Simulation summary

When the reaction H* + H* → H2(g) (recombinative desorption) at two top atoms that face each other across a trough (Ga-H and N-H) on GaN (101̄0) surface, otherwise clean (slab model with a 1.32 nm² lateral cell) is calculated with ωB97M-V//r²SCAN+rVV10 (remark: not checked against measurements), the reaction energy (to the separated products) is 1.52 eV, the reaction energy (to the adsorbed products, before desorption) is 1.34 eV and the desorption energy of the gaseous product is 0.18 eV.
When the 48 Ga atoms in amorphous oxide with a metal composition of In:Ga:Zn = 1:4:1 (defect-free quenched configuration #3) is calculated with LAK on r²SCAN geometries (remark: such values missed their lab check; a learned potential made the glass), the mean size of the quadrupole coupling C_Q of ⁷¹Ga (over all) is 15.9 MHz, the mean size of the quadrupole coupling C_Q of ⁷¹Ga (over the 31 bonded to 4 O) is 16.7 MHz and the mean size of the quadrupole coupling C_Q of ⁷¹Ga (over the 16 bonded to 5 O) is 14.6 MHz.
When an O atom (bonded to 1 Hf at 2.07 Å and 3 In at 2.15 to 2.41 Å; bonded to the added Hf; 2.4 Å into the bixbyite In2O3 from the interface) at Hf on In's site with added H (charge +2; 3.6 Å into the bixbyite In2O3 from the interface) in a stack of amorphous-Al₂O₃/bixbyite-In₂O₃(001) stack is calculated with r²SCAN ΔSCF on HSE06 geometries (remark: atoms' shifts narrowly missed their lab check; one small model of the interface), the core-level O 1s binding-energy shift (relative to the same atom without the defect) is 0.91 eV.
When a B–vacancy defect pair (B_Al–Va_Al) in wurtzite AlN (charge -1, spin 1, about C1 symmetry, nucleus: Al with 4 N at 1.87 to 1.95 Å, 1.95 Å from the atom with the most spin) is calculated with DD-PBE0 on HSE06 geometries, the net spin on the atom (in its Voronoi cell) is 0.002 electrons.
When the recoil ejection of AlF from the surface of F-modified Al(111) (7.3 F nm⁻² added to the bare surface) (single trajectory, recoil energy 9.413 eV, whole AlF group kicked along the outward surface normal, 3 Al–F bonds to the surface, group's Al atom 1.58 Å below the topmost atom, 0.83 nm² cell, 0 K) is calculated with r²SCAN molecular dynamics, the rise of the AlF (at 8.52 fs) is 0.52 Å, the rise of the AlF (at 19.58 fs) is 1.06 Å, the rise of the AlF (at 32.18 fs) is 1.51 Å, the rise of the AlF (at 53.89 fs) is 2.03 Å, the rise of the AlF (at 78.13 fs) is 2.55 Å and the rise of the AlF (at 104.22 fs) is 3.04 Å.
When the Pt-O complex (substitutional Pt and off-center substitutional O on two Ni sites) in NiSi [Pnma, No. 62] (MnP structure, 96-atom host supercell) is calculated with r2SCAN meta-GGA (remark: not checked against measurements; may include binding to the vacancy beside O; the interaction reaches far, so further shells and periodic images may matter; only an order of magnitude, with no vibrational entropy), the log10 of the equilibrium pairing constant (the pairs' concentration over the product of the lone atoms', all per host atom, in dilute solution at 100 °C) is 2.9 and the log10 of the equilibrium pairing constant (the pairs' concentration over the product of the lone atoms', all per host atom, in dilute solution at 400 °C) is 2.1.
When perovskite-type BaTiO₃ in which strontium replaces 6 of the barium atoms and zirconium replaces 6 of the titanium atoms in 8 formula units (single SQS cell, no applied stress, Cc space group) is calculated with r²SCAN+rVV10 (remark: not checked against measurements), the share of O in the valence band edge is 0.97, the share of Ti in the conduction band edge is 0.70, the share of Zr in the conduction band edge is 0.18 and the share of O in the conduction band edge is 0.09.
When the Ta(NH₂)I₄ + NH₃ → Ta(NH₂)₂I₃ + HI TS (protolysis, gas phase) (singlet PES, step 1/2) is calculated with ωB97X-D3(BJ), the magnitude of the imaginary frequency is 68 cm-1 and the total Hirshfeld charge on the first reactant's atoms is -0.20 e.
We ran r²SCAN-D4/SMD//B3LYP-D4 on the aqueous cleavage of the Si-H bond of Si(OH)3-H by NH2O⁻ (3 further explicit waters, etchant at 1 mol/L, associative path) (remark: this method missed its lab check; in ωB97M-V/SMD it lies below a neighboring minimum, so is no barrier from that side) and found that its Gibbs energy of the third transition state relative to the separated reactants (H transfer, 25 °C) is -5.5 kJ/mol.
When an O atom (bonded to 3 Ga; 2.78 Å from the defect) at an O vacancy with one H 2.2 Å away (charge -1; as H on metal; the missing O was bonded to 2 Ga and 1 Zn; the metals nearest to the vacant site are Ga at 1.6 Å, Ga at 1.7 Å, Zn at 2.4 Å, Ga at 3.0 Å and Ga at 3.1 Å) in a-GaZnO (Ga:Zn = 5:1) is calculated with HSE06 on r²SCAN geometries (remark: such values missed their lab check; a learned potential made the glass; metals trap two of the electrons), the quadrupole coupling C_Q of ¹⁷O is 6.28 MHz.
We ran DD-RSH-CAM on Rh on the Sb site (Rh_Sb) in stibnite Sb₂S₃ [Pnma, No. 62] (substitutional on Wyckoff letter c (multiplicity 4), sulfur coordination number 5, mean neighbour distance 2.70 Å) (remark: this charge state isn't settled) and found that its distance from the Rh atom to its nearest neighbour, S (charge +2) is 2.23 Å, its displacement of the Rh atom from the lattice site (charge +2) is 0.45 Å, its distance from the Rh atom to its nearest neighbour, S (charge 0) is 2.23 Å, its displacement of the Rh atom from the lattice site (charge 0) is 0.34 Å, its distance from the Rh atom to its nearest neighbour, S (charge -2) is 2.32 Å and its displacement of the Rh atom from the lattice site (charge -2) is 0.38 Å.
We ran r2SCAN meta-GGA on polar orthorhombic (Pca21) ZrO₂ with Tm on 6.25% of the cation sites and compensating vacancies on 1.56% of the O sites (zero external stress, single Zr₃₀Tm₂O₆₃ SQS cell, concerted ferroelectric switching by O migration across the cation layers via Pbcm) (remark: not checked against measurements) and found that its switching barrier is 146.0 meV per formula unit, its energy of the reversed state relative to the start, with the dopants left in place is 2.3 meV per formula unit and its spontaneous polarization (half the charge switched along c) is 67.7 μC/cm².
We ran a mean-field microkinetic model on rev-vdW-DF2 (worse than guessing on published processes) on two-step (AB) thermal ALD of W on single-crystal W(110), A = W(C₆H₆)₂, B = HCOOH (doses: 10 Pa for 2 s then 100 Pa for 10 s, with 5 s purges) (remark: this model missed its lab check; the model has no sink for the precursor's carbon, so any that stays limits growth; saturation is unsure, as dense layers rebuild the surface; no growth of W, with solid C favoured; that may be false, as this functional puts deposition too far uphill) and found that its net W growth per cycle (300 °C) is 0.00 atoms/nm² and its net W growth per cycle (400 °C) is 0.00 atoms/nm².
We ran rev-vdW-DF2 on Rh(111) with one Rh atom 4.3 Å below the surface replaced by Pd and found that its height of Pd above the clean surface's top atoms is -4.34 Å, its displacement of Pd from the lattice site is 0.00 Å, its distance from Pd to the nearest Rh is 2.71 Å, its Bader charge of Pd is -0.09 e and its largest displacement of a host atom is 0.03 Å.
We ran ωB97M-V/SMD//B3LYP-D4 on Ge–O bond cleavage in Ge(OH)₃-OSiH₃ (a cluster model of SiGe oxide) by HF in aqueous solution (4 additional explicit water molecules, 1 M etchant, associative mechanism) (remark: this method missed its lab check) and found that its electronic energy of the reactant complex relative to the separated reactants is -46.3 kJ/mol, its electronic energy of the first transition state relative to the separated reactants (Ge-F forms) is -31.5 kJ/mol, its electronic energy of the first intermediate relative to the separated reactants (adduct) is -62.8 kJ/mol, its electronic energy of the second transition state relative to the separated reactants (H transfer) is -46.1 kJ/mol, its electronic energy of the second intermediate relative to the separated reactants (adduct) is -53.0 kJ/mol and its electronic energy of the third transition state relative to the separated reactants (Ge-O breaks) is -42.2 kJ/mol.
We ran harmonic transition-state theory on rev-vdW-DF2 on AlH(CH₃)₂* → Al(CH₃)₂* + H* over Al-terminated Al₃Ti(110) in the presence of 3.6 CH₃CH(CH₃)O per nm² (slab area 1.4 × 10⁻¹⁴ cm² per cell) (remark: this method missed its lab check on clean surfaces' barriers; the layer rearranges into a higher form than its reference, and a lower one may exist; an adsorbed state may be short-lived; the barrier may be too low, as DFT didn't follow the whole path) and found that its log10 of the forward rate constant in s⁻¹ (200 °C) is 5.5, its log10 of the forward rate constant in s⁻¹ (300 °C) is 7.0, its log10 of the forward rate constant in s⁻¹ (400 °C) is 8.0 and its log10 of the backward rate constant in s⁻¹ (300 °C, per site at unit coverages) is -0.4.
We ran DFT (PBEsol) on interstitial Ta next to a vacancy of Co in CoSi2 [Fm-3m] (in a hole beside the vacant site) (remark: not checked against measurements; probably only metastable against splitting into two defects) and found that its formation energy relative to that of off-center Ta on Co's site is -0.47 eV, its formation energy relative to that of Ta's most stable site (extreme Co-rich limit, where a native defect costs no energy) is 1.46 eV, its formation energy relative to that of Ta's most stable site (extreme Si-rich limit, where a native defect costs no energy) is 0.61 eV and its formation energy relative to that of Ta's most stable site (chemical potentials midway between their two extremes) is 1.04 eV.
We ran PBEsol ΔSCF on HSE06 geometries on a Ge atom (bonded to 2 Ge at 2.46 Å and 1 Si at 2.46 Å; 3.6 Å from the defect's centre; 4.7 Å into the Si0.5Ge0.5 from the interface) at a Si vacancy (charge -2; 2.1 Å into the Si0.5Ge0.5 from the interface) in a stack of Si₀.₅Ge₀.₅ grown pseudomorphically on Si(001) (remark: atoms' shifts narrowly missed their lab check; one small model of the interface) and found that its core-level Ge 2p binding-energy shift (relative to the same atom without the defect) is -0.83 eV, its initial-state part of the Ge 2p shift (relative to the same atom without the defect) is -0.75 eV and its final-state (screening) part of the Ge 2p shift (relative to the same atom without the defect) is -0.08 eV.
We ran r2SCAN meta-GGA on interstitial O near the HfO₂/GaN(0001) interface (0.3 Å into the GaN from interface 1, the Ga face, (0001), of GaN against HfO2, bonded to 1 Ga + 1 N at charge 0, bonded to 1 Ga + 2 Hf at charge -2, Fermi level at the VBM of GaN, against O2 molecules) (remark: one site in one model; not checked against measurements) and found that its formation energy (charge 0) is 0.42 eV.
We ran HSE06 at r²SCAN's lattice on a Mg–O defect pair (Mg_Ga–O_P) in zinc-blende GaP (charge state -2, Cs symmetry) and found that its mean distance from O to 2 Ga neighbours (for the defect's O, 64-site cell, one k-point) is 1.897 Å and its bond length Mg-O (at the defect, 64-site cell, one k-point) is 2.001 Å.
When monoclinic (P21/c) Hf0.5Zr0.5O2 with Ba on 3.12% of the cation sites and Ta on 6.25% of the cation sites (stress-free, one quasi-random Zr15Hf14Ta2BaO64 cell) is calculated with HSE06 on r²SCAN+rVV10 geometries (remark: not checked against measurements), the highest filled level relative to the polar Pca21 phase's (aligned at the anions) is 0.05 eV and the lowest empty level relative to the polar Pca21 phase's (aligned at the anions) is 0.00 eV.
We ran r²SCAN with semicore states on an O atom (bonded to 3 Ga at 1.86 to 1.92 Å) in a-GaZnO (Ga:Zn = 1:5) (defect-free quenched configuration #3) (remark: such values missed their lab check; a learned potential made the glass) and found that its quadrupole coupling C_Q of ¹⁷O is 6.22 MHz.
When NH₃* + F* → NH₂* + HF* on Al/Cu-terminated η2-CuAl(001) (b < c < a setting) is calculated with harmonic transition-state theory on rev-vdW-DF2 (remark: this method missed its lab check on barriers), the log10 of the backward rate constant in s⁻¹ (300 °C, per site at unit coverages) is 9.2.
When the reaction SbH3(g) → SbH2* + H* (dissociative adsorption; SbH2 goes to the In atom and H to the As atom) at two bonded surface atoms (bare In and bare As) on clean InAs (110) facet (slab model with a 1.57 nm² lateral cell) is calculated with r²SCAN+rVV10, the length of the new Sb-In bond in the product is 2.82 Å and the length of the new H-As bond in the product is 1.52 Å.
We ran r²SCAN+rVV10 on rescaled PBEsol geometries on the close-packed B-type step (triangular microfacet) on the Ti-terminated (111) surface of TiN [Fm3̄m, No. 225] (unreconstructed single-layer step, (331) vicinal, 6.0 Å terraces, lowest-energy PBEsol edge termination at midway chemical potentials, least-coordinated atom Ti with 3 neighbours, 0.67 excess N atoms per period relative to bulk and terraces) (remark: run without spin, though a magnetic state lies lower; such dipoles came out smaller than the few measured ones) and found that its step dipole moment per period (positive if it lowers the work function) is 0.467 D.
We ran HISS on an O vacancy with added H near the interface of Al2O3 on In-terminated InP(001) (0.1 Å into the amorphous Al2O3 from interface 1, the upper cation-terminated (001) face of InP against Al2O3) (remark: one site in one model; includes a wider rearrangement of the stack; the passivant doesn't stay bonded at the defect; a nearby site is lower; a lower state of another sort isn't counted; not checked against measurements) and found that its binding energy (positive if bound) relative to a free H atom (Fermi level at mid-gap of InP) is 3.63 eV.
When a free-standing 0.59 nm diameter [110] nanowire of TaN [Fm-3m] (8 atoms per repeat, as Ta4N4) is calculated with PBEsol on rescaled r²SCAN geometries (remark: not checked against measurements), the excess energy over the bulk crystal (0 K) is 1.021 eV/atom and the excess energy per nominal surface area (0 K) is 2.29 J/m².
When the gas-phase dissociative electron attachment e⁻ + SbH(tBu)2 → Sb(tBu)2⁻ + H is calculated with PBE0-D3(BJ)//ωB97X-D3(BJ) (remark: not checked against measurements), the thermochemical threshold energy at 0 K is 1.68 eV.
We ran ωB97M-V//ωB97X-D3(BJ) on gaseous BH(iPr)2 (name: diisopropylborane) and found that its C 2p share of the orbital emptied by vertical ionization is 62 %, its B 2p share of the orbital emptied by vertical ionization is 20 %, its H 1s share of the orbital emptied by vertical ionization is 14 % and its root-mean-square radius of the orbital emptied by vertical ionization is 2.1 Å.
We ran detailed balance with unit sticking on optB88-vdW//rev-vdW-DF2 on N₂ on Al/Ru-terminated RuAl(110) (remark: the same calculation in rev-vdW-DF2 missed its lab check on binding energies) and found that its log10 of the desorption rate constant in s⁻¹ (200 °C) is 6.2, its log10 of the desorption rate constant in s⁻¹ (300 °C) is 7.7 and its log10 of the desorption rate constant in s⁻¹ (400 °C) is 8.8.
When the etch step Cl2(g) → Cl (on a further Si) + Cl (on the site's neighbour Si), with the surface's Si-Si parted, and Si-H formed (the first reaction of Cl2 near the Si-Si back bond of (*GeH)(*Si)2SiH) on Si₀.₅Ge₀.₅(100)-(2×1):H (one H per dimer atom) (near the site: one Si that starts bonded to Si at 2.35, Ge at 2.38, Ge at 2.40 and Ge at 2.41 Å, 1.22 nm² cell) is calculated with transition-state theory on RPBE//r²SCAN+rVV10 (remark: r2SCAN+rVV10 missed its lab check on barriers; another bond may react more easily; one random arrangement of the alloy; the path was followed in a higher electronic state), the log10 of the rate of crossing the barrier in s⁻¹ (from the gas at 1 Torr, per free site, 25 °C) is -3.5, the log10 of the rate of crossing the barrier in s⁻¹ (from the gas at 1 Torr, per free site, 250 °C) is -0.7 and the log10 of the rate of crossing the barrier in s⁻¹ (from the gas at 1 Torr, per free site, 600 °C) is 1.0.
When Au on Si's site next to interstitial C in diamond cubic Si [Fd-3m] (net spin 2 μB at charge +1 and 1 μB at charge 0) is calculated with r2SCAN meta-GGA (remark: the same atoms are lower as another defect; the spin is unsure; such values missed their lab check), the relaxation energy (charge +1, from the geometry of charge 0) is 0.07 eV, the Huang Rhys factor (charge +1, from the geometry of charge 0) is 3.5, the effective phonon energy (charge +1, along the +1/0 configuration coordinate) is 20 meV, the relaxation energy (charge 0, from the geometry of charge +1) is 0.08 eV, the Huang Rhys factor (charge 0, from the geometry of charge +1) is 3.9 and the effective phonon energy (charge 0, along the +1/0 configuration coordinate) is 20 meV.